With r2SCAN+rVV10//rev-vdW-DF2, we obtain for the reaction Ir(CH3C(O)CHC(CH2)O)(acac)2* → Ir(acac)2* + CH3C(O)CHC(CH2)O* on Al/Ir-terminated IrAl(110) (acac: acetylacetonate) (remark: the same calculation in rev-vdW-DF2 missed its lab check; the barrier may be far too high, as the path may not begin at the reactant's lowest pose; only an estimate, as no saddle converged) a forward barrier Ea,fwd, referenced to the adsorbed reactant of 0.65 eV. With LAK on r2SCAN geometries, we obtain for an O atom (bonded to 1 Ga and 2 Zn at 1.85 to 1.93 Å) in amorphous oxide with a metal composition of In:Ga:Zn = 1:1:2 (defect-free, melt-quenched sample 1) (remark: such values missed their lab check; a learned potential made the glass) a ¹⁷O quadrupole coupling C_Q (eQV_zz/h) of 3.98 MHz. With r2SCAN+rVV10//rev-vdW-DF2, we obtain for the reaction Rh(CH3C(O)CHC(CH2)O)* → Rh* + CH3C(O)CHC(CH2)O* on Si-terminated MnP-type RhSi(011) (axes b < a < c) (remark: this method puts whole depositions too far uphill) a reaction energy relative to isolated adsorbed species, without coadsorbate interactions of 0.06 eV. Calculations on the aqueous equilibrium [NbO(OH)4(H2O)]⁻ + C2H2O4 ⇌ [NbO(C2O4)(OH)2(H2O)]⁻ + 2 H2O (ligand, in any protonation state: oxalate) with PBE0-D3(BJ)/SMD//B3LYP-D4 with 12 explicit outer waters (remark: not checked against measurements, and ωB97M-V/SMD's mean absolute error on binding constants is 1.8 log units) yield a base-10 logarithm of the equilibrium constant at 25 °C of 15.1. Calculations on vacancy-compensated Sr-doped Pca2₁ ZrO2, Sr on 3.12% of cation sites and vacancies on 1.56% of O sites (Zr31SrO63 SQS (one configuration), (001) film, in-plane strain +1% biaxial, single domain, long axis labelled 1, polarization axis labelled 3 with its sense taken from the fluorite parent) with r2SCAN+rVV10 (remark: not checked against measurements) yield an elastic stiffness C44 of 81 GPa, an elastic stiffness C55 of 74 GPa and an elastic stiffness C66 of 103 GPa. With HSE06, we obtain for Li at an interstitial site (Li_i) in alpha-GeTe a Li–Te nearest-neighbour bond length for charge +1 of 2.68 Å. Calculations on an O atom (bonded to 3 In and 1 Zn at 1.98 to 2.48 Å) in amorphous oxide with a metal composition of In:Ga:Zn = 4:1:1 (defect-free, melt-quenched sample 1) with r2SCAN (remark: such values missed their lab check; a learned potential made the glass) yield a ¹⁷O quadrupole coupling C_Q (eQV_zz/h) of 3.10 MHz and an electric field gradient asymmetry parameter of 0.57. Calculations on vacancy-compensated Mg-doped Pca2₁ Hf0.5Zr0.5O2, Mg on 3.12% of cation sites and vacancies on 1.56% of O sites (epitaxially strained to the (001) plane of the polar phase at 0% biaxial strain, in its own lowest-energy orientation, single Zr16Hf15MgO63 SQS) with r2SCAN (remark: not checked against measurements) yield an energy referenced to the polar Pca21 film of 0.0 meV per formula unit. Calculations on the gas-phase dissociative electron attachment e⁻ + SnMe(OH)2 → Sn(OH)2 + CH3⁻ with PBE0-D3(BJ)//ωB97X-D3(BJ) (remark: not checked against measurements) yield a thermochemical threshold at 0 K of 0.90 eV. With r2SCAN, we obtain for a freestanding NW (wire axis ∥ [111], D = 0.57 nm) of RhAl in Pm-3m, cubic (wire stoichiometry Al5Rh5, 10 atoms in the 1D unit cell) (remark: this method missed its lab check on elements' work functions; counted from a Fermi level inside its gap) a work function Φ of 4.46 eV. With r2SCAN+rVV10, we obtain for sphalerite-structure GaN:(Sr,Sn) with 25 at.% Sr and 25 at.% Sn relative to all cations (σ = 0, single SQS configuration, Ga24Sr12Sn12N48) (remark: not checked against measurements; a structure has almost no gap, so the k-mesh may be too coarse) an energy difference from the wurtzite phase, E − E_wurtzite of 70.0 meV per formula unit. Calculations on a free-standing (001) film of 4 cation layers cut from tetragonal (P42/nmc) HfO2 (indexed on a 3.6 × 3.6 × 5.2 Å cell, with 2 × (O replaced by 2 F) on each face per 25 Å² cell) with r2SCAN+rVV10 (remark: not checked against measurements; the film left that phase as it relaxed, and what it became depends on the search) yield an average bond length in cation layer 1 from the surface (averaged over both surfaces) of 2.141 Å and an average bond length in cation layer 2 from the surface (averaged over both surfaces) of 2.138 Å.